Simulation summary

[r2SCAN] SrBiO2Cl in Cmcm: static dielectric constant κ = 13.9
[r2SCAN and r2SCAN+rVV10] ordered CdTe0.2S0.8 in I-4m2: static dielectric constant κ = 9.6